Simulation summary

| crystal | symmetry | case | method | remark | result |
|---|---|---|---|---|---|
| CsSbO2 | C2/c | - | AFQMC on the volume (with the RPA's size correction and r2SCAN's curve) | - | V0 (AFQMC) 23.10 Å³/atom |
| HfCr2 | Fd-3m | no spin | r2SCAN meta-GGA | - | enthalpy of formation 0.10 eV per atom |
| K₂VO₃ | Cmcm, No. 63 | - | r2SCAN+U | - | crystal density 3.18 g/cm³; energy above the convex hull of competing phases 3 meV per atom |
| V₂SiO₅ | Fddd, No. 70 | - | r2SCAN+U | - | maximum local magnetic moment 1.48 Bohr magnetons; magnetic polarization J 0.00 T; energy change from FM to the most stable non-FM ordering -101 meV per magnetic atom |
| ordered Mg₀.₅Hg₀.₂₅Zn₀.₂₅Se | I4̄2m, No. 121 | - | G0W0 with the Wannier-Mott model (from r2SCAN) | with the binding by the Wannier-Mott model | calculated optical bandgap at the G0W0/BSE level 2.51 eV; energy of the lowest-lying direct excitonic state at the G₀W₀+BSE level 2.51 eV |
| (101̄0)-oriented CoRuGa surface | P6₃/mmc, No. 194 | - | r2SCAN meta-GGA | - | WF 4.64 eV |
| AgAlGeSe₄ | I4̄, No. 82 | - | r2SCAN meta-GGA | - | magnetic moment per atom 0.00 μB per atom |
| Sr₃Sc₄O₉ | R32, No. 155 | - | HSE06 hybrid DFT | - | calculated band-gap energy 5.09 eV |
| (001)-oriented AuInTe₂ surface | I4̄2m, No. 121 | - | r2SCAN+rVV10 | - | surface energy 0.20 J/m² |
| MnGe | P213 | - | PBEsol+DMFT at 600 K with a fixed double counting | - | DMFT magnetic-ion character of the band-edge states (lesser of the two edge values, 0 if there is no gap or a broad band defines it) 0.00 %; mean persistent Mn moment (DMFT) 2.16 Bohr magnetons |
| BaSeF | C2/m, No. 12 | - | diffusion Monte Carlo on cohesion (with LDA's fixed nodes) | - | DMC cohesive energy 4.70 eV per atom |
| Tl₃HoS₃ | P2₁/m, No. 11 | - | r2SCAN+rVV10 | - | volume 28.1 Å³/atom |